## PbIn2S4 [Pnma], at 300 K
r²SCAN results
phonon frequency below which 50% of the heat is carried for a grain size of 100 nm: 50 cm-1
phonon frequency below which 90% of the heat is carried for a grain size of 100 nm: 163 cm-1

## TaO2I [Cmcm], at 300 K
r2SCAN+rVV10 results
phonon frequency below which 50% of the heat is carried for a grain size of 100 nm: 82 cm-1
phonon frequency below which 90% of the heat is carried for a grain size of 100 nm: 288 cm-1

## AgZn2GaO4 [I-42m], at 300 K
r²SCAN results
phonon frequency below which 50% of the heat is carried for a grain size of 100 nm: 103 cm-1
phonon frequency below which 90% of the heat is carried for a grain size of 100 nm: 200 cm-1

## SrNiC2 [Amm2], at 300 K
r²SCAN results
phonon frequency below which 50% of the heat is carried for a grain size of 100 nm: 111 cm-1
phonon frequency below which 90% of the heat is carried for a grain size of 100 nm: 302 cm-1

## Sr3MnTi2O9 [P-3m1], at 600 K
r2SCAN+U results
phonon frequency below which 50% of the heat is carried for a grain size of 100 nm: 176 cm-1
phonon frequency below which 90% of the heat is carried for a grain size of 100 nm: 397 cm-1

## Mg31ZnO32 [Pm-3m], at 300 K
r²SCAN results
phonon frequency below which 50% of the heat is carried for a grain size of 100 nm: 230 cm-1
phonon frequency below which 90% of the heat is carried for a grain size of 100 nm: 443 cm-1

## CuSnIrS4 [Imma], at 600 K
r²SCAN results
phonon frequency below which 50% of the heat is carried for a grain size of 100 nm: 55 cm-1
phonon frequency below which 90% of the heat is carried for a grain size of 100 nm: 143 cm-1

## GdBiO4 [P21/c], at 300 K
r²SCAN results
phonon frequency below which 50% of the heat is carried for a grain size of 100 nm: 62 cm-1
phonon frequency below which 90% of the heat is carried for a grain size of 100 nm: 216 cm-1